DFT results

Within PBEsol, monoclinic GaAgSe2O8 in C2/m (-3% biaxial strain in the (001) plane, other dimensions held) is found to have a strain energy of 13.94 meV/atom and an average in-plane stress (σxx + σyy)/2 (tensile > 0) of -5.865 GPa.

Ta2Nb4C3 in P-3m1 was studied in vdW-DF3-opt1, where its electronic DOS in a window of about ±0.2 eV centered on the Fermi energy equals 0.329 states/eV per atom.